Calculated properties

orthorhombic In4Cu2LuY (Amm2, orthorhombic) by MACE-MPA-0 (machine-learned potential) -> Hill-averaged shear modulus G_H 29.99 GPa, VRH Young's modulus 79.02 GPa, Hill-averaged Poisson ratio 0.318, v_L (polycrystal) 3.686 km/s, speed of sound (shear waves, polycrystal) 1.906 km/s, Debye temperature derived from elastic moduli 228.9 K
orthorhombic Co2Ir3 (Cmmm, orthorhombic) by r2SCAN (remark: doubtful) -> Hill-averaged shear modulus G_H 157.8 GPa, VRH Young's modulus 402.0 GPa, Hill-averaged Poisson ratio 0.274, v_L (polycrystal) 5.344 km/s, speed of sound (shear waves, polycrystal) 2.981 km/s, Debye temperature derived from elastic moduli 420.3 K